DFT results

Formula & Space group & Theory & Remark & Result \\
\hline
GaSb(110) (F$\bar{4}$3m) with a CsBr(110) (Pm$\bar{3}$m) overlayer & - & r2SCAN+rVV10 & - & work of separation 0.241 J m⁻²; shortest interfacial contact distance 3.89 angstrom; interface dipole (ID) -0.321 eV \\
AlP$_{1-x}$Sb$_{x}$ (x = 0.4375)–GaP$_{1-x}$Sb$_{x}$ (x = 0.5) heterointerface, coherently strained to (001)-oriented AlAs & - & HSE06+SOC & - & conduction band offset (GaP$_{0.5}$Sb$_{0.5}$ relative to AlP$_{0.5625}$Sb$_{0.4375}$) 0.412 eV; valence band offset (AlP$_{0.5625}$Sb$_{0.4375}$ relative to GaP$_{0.5}$Sb$_{0.5}$) -0.408 eV; calculated band gap E$_{g}$ of AlP$_{0.5625}$Sb$_{0.4375}$ 1.28 eV; calculated band gap E$_{g}$ of GaP$_{0.5}$Sb$_{0.5}$ 1.28 eV \\
Ag$_{2}$BaGeS$_{4}$(110) (I$\bar{4}$2m) covered by C(0001) (P6$_{3}$/mmc) & - & r2SCAN+rVV10 with HSE06 band edges & this method failed a lab check: a barrier's change between two metals on one substrate & Schottky barrier to the conduction band 1.30 eV; Schottky barrier to the valence band 0.330 eV \\
Fd-3m LiGa(110) on I41/amd HfSiO4(100) & - & r2SCAN+rVV10 & - & shortest interfacial contact distance 1.85 angstrom; interface dipole (ID) 0.115 eV \\
As$_{2}$Se$_{3}$(010) (P2$_{1}$/c) with a Re(0001) (P6$_{3}$/mmc) overlayer & - & r2SCAN+rVV10 & this method failed a lab check: work of separation & work of separation 2.45 J m⁻² \\
Pt(001) deposited on Al$_{2}$O$_{3}$(01$\bar{1}$2) (corundum structure) & - & r2SCAN+rVV10 with HSE06 band edges & - & Schottky barrier to the conduction band 4.65 eV \\
Au(111) deposited on HfO$_{2}$(101) (tetragonal zirconia structure) & - & r2SCAN+rVV10 & this method failed a lab check: a work of adhesion's change between two substrates & work of separation 0.700 J m⁻²; W$_{adh}$ (upper limit 2 × metal surface energy) 0.704 J m⁻²; equilibrium wetting angle θ$_{eq}$ 115 ° \\
AlP(110) (F$\bar{4}$3m) with a Ni$_{5}$Ge$_{3}$(001) (C2) overlayer & - & r2SCAN+rVV10 & this method failed a lab check: work of separation & work of separation 2.05 J m⁻² \\
NaInSe$_{2}$(01$\bar{1}$2) (R$\bar{3}$m) with an InSe(0001) (P$\bar{6}$m2) overlayer & - & r2SCAN+rVV10 & - & work of separation 0.192 J m⁻²; shortest interfacial contact distance 3.54 angstrom; interface dipole (ID) -0.0185 eV \\
In$_{0.5}$Al$_{0.3125}$Ga$_{0.1875}$P–GaAs heterointerface, coherently strained to (001)-oriented GaAs & - & HSE06+SOC & - & conduction band offset (GaAs relative to In$_{0.5}$Al$_{0.3125}$Ga$_{0.1875}$P) -0.228 eV; valence band offset (In$_{0.5}$Al$_{0.3125}$Ga$_{0.1875}$P relative to GaAs) -0.667 eV; calculated band gap E$_{g}$ of In$_{0.5}$Al$_{0.3125}$Ga$_{0.1875}$P 2.20 eV; calculated band gap E$_{g}$ of GaAs 1.30 eV \\
P63/mmc C(0001) on P41212 SiO2(101) & - & r2SCAN+rVV10 & this method failed a lab check: work of separation & work of separation 0.250 J m⁻² \\
BiMn/a-SiO$_{2}$ interface & - & r2SCAN with HSE06 band edges & a learned potential made the glass; doubtful & Schottky barrier to the valence band 5.31 eV \\
Ba$_{4}$O$_{3}$ & #166 & r2SCAN+rVV10 & - & DFT (r2SCAN+rVV10) work of adhesion to the nickel (111) surface 2.64 J m⁻² \\
I-42d AgGaTe2(110) on P-3m1 TiS2(0001) & - & r2SCAN+rVV10 with HSE06 band edges & - & valence band offset (AgGaTe$_{2}$ relative to TiS$_{2}$) 0.261 eV; conduction band offset (AgGaTe$_{2}$ relative to TiS$_{2}$) 0.705 eV \\
PtO$_{2}$/In2Se3-oct vdW heterojunction & - & r2SCAN+rVV10 with HSE06 band edges & this method failed a lab check: barrier for holes & valence band offset (In$_{2}$Se$_{3}$-oct relative to PtO$_{2}$) 1.20 eV \\
R-3m Ba3V2O8(0001) on Pnma LaYO3(110) & - & r2SCAN+rVV10 & - & work of separation 1.26 J m⁻²; shortest interfacial contact distance 2.49 angstrom; interface dipole (ID) -1.34 eV \\